SiGe2 (P3m1), neutral germanium monovacancy (site 6 of 8), 36-atom cell, Ge-rich / DFT-PBEsol (remark: doubtful) / E_form: 2.09 eV